DFT results

## amorphous HfO2 with 6.7 OH groups/nm², C atom (in C4H10AlO; bonded to 3 H and C; one of 2 alike) of the adsorbed product of the step O-H* + AlMe2(OiPr) → O-AlMe(OiPr)* + CH4, areal coverage of 0.84 per square nanometer
HSE06 ΔSCF on r2SCAN+rVV10 geometries results
remark: its lab check passed, but had no case like this; one small patch, and a learned potential made the glass; the product may have lower forms
C 1s binding energy (referenced to the vacuum level of the adsorbate-free surface, calibrated to one measured line): 289.72 eV

## silanol-terminated α-quartz SiO2(0001) slab (geminal SiOH: 9.7 nm⁻²), C atom (in C4H12N, which has no bond to the surface; bonded to 2 H, N and C; one of 2 alike) of reacted HNEt2 (turned into C4H12N (with H from the slab, with no bond to the surface)), areal coverage of 0.70 per square nanometer
r2SCAN ΔSCF on r2SCAN+rVV10 geometries results
remark: its lab check passed, but had no case like this; other products may be lower
C 1s binding energy (referenced to the vacuum level of the adsorbate-free surface, calibrated to one measured line): 292.45 eV

## hydroxylated (0001) slab of wurtzite ZnO (bridging OH: 5.6 nm⁻²), C atom (in C2H5Zn; bonded to 3 H and C) of reacted ZnEt2 (split into C2H5Zn (on O) and C2H5 (on Zn)), areal coverage of 0.92 per square nanometer
HSE06 ΔSCF on r2SCAN+rVV10 geometries results
remark: its lab check passed, but had no case like this; the slab has an unscreened polarization field; the slab's own field lowers the top's lines by roughly 0.2 eV against the substrate's; other products may be lower
C 1s binding energy (referenced to the vacuum level of the adsorbate-free surface, calibrated to one measured line): 288.05 eV

## bare (110)-oriented tungsten surface, C atom (bonded to 2 H and 2 C; C-C 1.52 Å) of intact adsorbed BuNH2, areal coverage of 0.88 per square nanometer
RPBE ΔSCF on r2SCAN+rVV10 geometries results
remark: its lab check passed, but had no case like this
BE(C 1s) relative to the Fermi edge with single-line experimental calibration: 285.07 eV

## bare (0001)-oriented cobalt surface, C atom (bonded to 3 H, and to 2 Co of the surface) of intact adsorbed AlMe2Cl, areal coverage of 1.19 per square nanometer
PBEsol ΔSCF on r2SCAN+rVV10 geometries results
remark: its lab check passed, but had no case like this; partly dissociated, with a bond stretched by over 18%; at best metastable, as a reacted form is lower
BE(C 1s) relative to the Fermi edge with single-line experimental calibration: 284.09 eV

## hydroxylated hexagonal La2O3(0001) (10.0 OH/nm²), C atom (in C4H10Al; bonded to 2 H, C and Al; one of 2 alike) of the adsorbed product of the step O-H* + AlEt3 → O-AlEt2* + C2H6, areal coverage of 0.83 per square nanometer
PBEsol ΔSCF on r2SCAN+rVV10 geometries results
remark: its lab check passed, but had no case like this; one of several forms of this termination; the surface is metastable, as it has a lower form; the product may have lower forms; a little less sure, as it converged slowly
C 1s binding energy (referenced to the vacuum level of the adsorbate-free surface, calibrated to one measured line): 287.50 eV

## hydroxylated α-Al2O3(0001) surface with 15.3 bridging OH groups per nm², C atom (in a molecule with no bond to the surface; bonded to H, 2 C and Zr; one of 5 alike) of intact adsorbed ZrCp(NMe2)3, areal coverage of 0.73 per square nanometer
HSE06 ΔSCF on r2SCAN+rVV10 geometries results
remark: its lab check passed, but had no case like this
C 1s binding energy (referenced to the vacuum level of the adsorbate-free surface, calibrated to one measured line): 288.96 eV

## bare NiSi(010), in the setting Pnma, whose b is the shortest axis, C atom (bonded to H and 2 C, and to Si of the surface; one of 2 alike) of intact adsorbed CoCp(CO)2, coverage 0.89 per nm²
PBEsol ΔSCF on r2SCAN+rVV10 geometries results
remark: its lab check passed, but had no case like this; the thin slab distorts; the surface is metastable, as it has a lower form; partly dissociated, with a bond stretched by over 18%
BE(C 1s) relative to the Fermi edge with single-line experimental calibration: 283.98 eV

## bare β-Si3N4(0001), C atom (bonded to 3 H and Si; one of 3 alike) of intact adsorbed SiMe4, coverage 0.67 per nm²
HSE06 ΔSCF on r2SCAN+rVV10 geometries results
remark: its lab check passed, but had no case like this; the surface is metastable, as it has a lower form; at best metastable, as a reacted form is lower
C 1s binding energy (referenced to the vacuum level of the adsorbate-free surface, calibrated to one measured line): 290.21 eV

## Si(100)-(2×1), with one OH and one H on each dimer, and every OH on the same side of the row, C atom (bonded to 3 H and Al) of intact adsorbed AlMeCl2, coverage 0.85 per nm²
r2SCAN ΔSCF on r2SCAN+rVV10 geometries results
remark: its lab check passed, but had no case like this; the surface is metastable, as it has a lower form
C 1s binding energy (referenced to the vacuum level of the adsorbate-free surface, calibrated to one measured line): 288.23 eV

## hydroxylated monoclinic ZrO2(-111) surface (4.5 bridging OH/nm²), C atom (bonded to 3 C) of intact adsorbed benzaldehyde, areal coverage of 0.75 per square nanometer
HSE06 ΔSCF on r2SCAN+rVV10 geometries results
remark: its lab check passed, but had no case like this; a bond of the surface opens
C 1s binding energy (referenced to the vacuum level of the adsorbate-free surface, calibrated to one measured line): 289.59 eV

## bare Ge(100), with buckled dimers (p(2×2)), C atom (bonded to 3 H and N; one of 6 alike) of intact adsorbed ZrCp(NMe2)3, coverage 0.78 per nm²
PBEsol ΔSCF on r2SCAN+rVV10 geometries results
remark: its lab check passed, but had no case like this
C 1s binding energy (referenced to the vacuum level of the adsorbate-free surface, calibrated to one measured line): 290.61 eV